Simulation summary

crystal	symmetry	functional	net magnetic moment [μB per atom]
Br4InK3	Pm-3m, No. 221	r²SCAN	0.00
GeRh2Te2	P63/mmc, No. 194	r²SCAN+rVV10	0.00